First-principles data

subsurface F_i in CuAl2(001) (θ phase, Al termination), 1.4 F/nm², most stable site at depth ≤ 2.15 Å by rev-vdW-DF2 (remark: this method missed its lab check on pure metals; reference state: not fully relaxed) -> E − E(F on surface) 1.39 eV
subsurface F interstitial in Ru/Si-terminated RuSi(110) with the CsCl structure, weakest-bound of 4 F_ads per cell (5.5 nm⁻²) taken to its lowest-energy site with depth between 2.15 and 4.3 Å, the rest remaining F_ads by RPBE on rescaled rev-vdW-DF2 geometries (remark: the same calculation in rev-vdW-DF2 missed its lab check on pure metals; a host atom moved far off its site; metastable, as a structure with a displaced host atom lies lower; reference state: metastable, as a structure with another adatom moved lies lower) -> E − E(F on surface) 4.58 eV
F at a subsurface interstitial site of the Si/Ti-terminated TiSi(210) surface, axes b < c < a, the most weakly bound atom of an adsorbed layer of 5.1 F atoms/nm² (5 per cell), with the others left on the surface, most stable site up to 2.15 Å deep by rev-vdW-DF2 (remark: this method missed its lab check on pure metals) -> E − E(F on surface) 1.71 eV
interstitial F in the subsurface of Si-terminated PtSi(011), in the b < a < c setting, the most weakly bound of 4 F adatoms per cell (5.1 nm⁻²), in its most stable site up to 2.37 Å beneath the surface, the others remaining adsorbed by RPBE on rescaled rev-vdW-DF2 geometries (remark: the same calculation in rev-vdW-DF2 missed its lab check on pure metals) -> E − E(F on surface) 3.41 eV